Computed values

| compound | symmetry | case | functional | energy relative to the unstrained cell [meV/atom] | mean in-plane stress, positive in tension [GPa] |
|---|---|---|---|---|---|
| In2Hf2C | R-3m, no. 166 | ε_biax = +3% in the (0001) plane, all other strains zero | PET-OMat-S (machine-learned potential) | 25.68 | 6.534 |